Computed values

OFR2 run on rhombohedral BaYbB2O6 [R-3, no. 148] finished: mean atomic volume = 13.7 A^3/atom
r2SCAN run on Ti2Nb2CN3 [Amm2] finished: mean atomic volume = 10.5 A^3/atom
PET-OMat-S (machine-learned potential) run on rhombohedral CdGaAsSe [R3m, no. 160] finished: mean atomic volume = 26.6 A^3/atom
PBEsol+U run on tetragonal DyIrSi3 [I4mm, no. 107] finished: mean atomic volume = 16.8 A^3/atom
HSE06 run on orthorhombic ordered Sn0.2Si0.8C [Imm2, no. 44] finished: mean atomic volume = 11.2 A^3/atom
PBEsol run on Ti5TaSb2 [P-4m2] finished: mean atomic volume = 17.2 A^3/atom
optPBE-vdW run on trigonal Sn11C [P3m1, no. 156] finished: mean atomic volume = 33.7 A^3/atom
HSE06 run on monoclinic AuAsTe4 [C2/m, no. 12] finished: mean atomic volume = 26.4 A^3/atom